| Compound | Functional | Remark | Result |
|---|---|---|---|
| Lu<sub>5</sub>Si<sub>3</sub>/AlGaAs<sub>2</sub>(001) Schottky contact | r2SCAN | - | interfacial energy σ -0.36 J/m² |
| CdTe(110)/BaAu<sub>2</sub>P<sub>4</sub>(001) | r2SCAN+rVV10 | - | work of separation 0.54 J/m²; shortest interatomic distance across the interface 2.53 Å |
| Ti<sub>3</sub>AlC<sub>2</sub>/diamond(110) Schottky contact | r2SCAN with HSE06 band edges | this method failed its lab check | E<sub>c</sub> − E<sub>F</sub> at the interface 4.50 eV; E<sub>F</sub> − E<sub>v</sub> at the interface 0.80 eV |
| AlP(110)/Ge(110), coincidence cell 3 | r2SCAN+rVV10 | - | work of separation 1.70 J/m²; shortest interatomic distance across the interface 2.39 Å; dipole-induced energy shift at the interface 0.06 eV |